{"formula": "MgLa₂CoCu", "sg": "P4/mmm", "case": "fixed MgLa₂CoAg cell", "xc": "DFT (r2SCAN)", "avg. NN distance r_NN [Å]": 2.748, "mean Cu-site bond distance (CN = 12) [Å]": 3.611}
{"formula": "Ca2AuO2Cl", "sg": "R-3m", "case": "+2% biaxial strain in the (0001) plane", "xc": "rSCAN", "remark": "doubtful", "hole conductivity effective mass (directional harmonic mean) [m₀]": 7.072}
{"formula": "Cd₂HgZnS₄", "sg": "Pm", "case": "-1.5% biaxial strain parallel to (001)", "xc": "DFT-PBEsol", "hole conductivity effective mass (directional harmonic mean) [m₀]": 0.264, "E(ε) − E(0) [meV per atom]": 3.167, "average in-plane stress (tensile positive) [GPa]": -1.338}
{"formula": "NbWB₂", "sg": "P1", "case": "P1 ordering, 60% unlike pairs", "xc": "DFT-PBEsol", "remark": "doubtful: it relaxed to a cell whose proportions differ from the given one's by over 8%", "volume per atom [Å3/atom]": 11}